Calculations on LaPt2Ge2 (I4/mmm) (on the lattice of LaFe2Ge2) with HSE (remark: without LO-TO splitting) yield a highest Γ-point phonon frequency of 316 cm^-1.